Simulation summary

formula; symmetry; theory; remark; highest optical phonon frequency at Γ [1/cm]
Cu2Ga2SeTe3; No. 5; PET-OMat-S (machine-learned potential); without LO-TO splitting; 207